Mg2 O6 Sb1 Y1 (R-3) by DFT-PBEsol (remark: without LO-TO splitting) → top zone-centre optical mode 681 cm-1
Cd1 Mg1 S1 Se1 (Pmm2), -1.5% equibiaxial strain in (001) by PET-OMAD-S (machine-learned potential) → frequency of the lowest Γ-point optical mode (negative values denote imaginary frequencies) 27.73 cm-1